Computed values

monoclinic (P21/c) ZrO2 with La on 6.25% of the cation sites and compensating vacancies on 1.56% of the O sites, clamped to the polar phase's (111) plane at -3% biaxial strain, in its own lowest orientation, one quasi-random Zr30La2O63 cell
functional: r2SCAN+rVV10
average effective coordination number of La: 6.2
mean bond length at La sites: 2.362 Å
average effective coordination number of Zr: 6.4
mean bond length at Zr sites: 2.125 Å
average effective coordination number of O: 3.3
mean bond length at O sites: 2.131 Å

La-doped, O-deficient tetragonal Hf₀.₅Zr₀.₅O₂ (P42/nmc) with La on 6.25% of cation sites and compensating vacancies on 1.56% of O sites, εxx = εyy = -1% referred to the polar phase's (001) plane, this phase's own lowest-energy orientation, one SQS realization, Hf₁₅Zr₁₅La₂O₆₃
functional: r2SCAN+rVV10
remark: the tetragonal cell is distorted, and is tetragonal only on average
average effective coordination number of La: 7.1
mean bond length at La sites: 2.413 Å
average effective coordination number of Hf: 6.4
mean bond length at Hf sites: 2.119 Å
average effective coordination number of Zr: 6.7
mean bond length at Zr sites: 2.149 Å

TiO₂:La (rutile, 2 La_Ti + 1 V_O in 8 f.u.), (001) epilayer, -2% biaxial strain, most stable atomic arrangement identified, sp. gr. P1
functional: r2SCAN+rVV10
remark: not checked against measurements; the rutile cell is partly reconstructed
effective CN of La atoms: 6.2
greatest distance of any La atom from its ideal site: 0.74 Å
greatest distance of any O atom from its ideal site: 0.84 Å

perovskite SrTiO3 with 1 La for Sr and 1 Al for Ti in 4 formula units, lowest arrangement found, stress-free, space group P2
functional: r2SCAN+rVV10
remark: not checked against measurements
effective CN of La atoms: 11.0
greatest distance of any La atom from its ideal site: 0.09 Å
average distance from Ti to its bonded neighbors: 1.948 Å
d_min of Ti bonds: 1.926 Å
effective CN of Ti atoms: 6
greatest distance of any Ti atom from its ideal site: 0.03 Å